Computed values

Formula, Case, Functional, Remark, Bader charge on Nb for defect charge state q = 0 [e]
cubic BAs, Nb_B center, r2SCAN, this charge state isn't settled, 1.14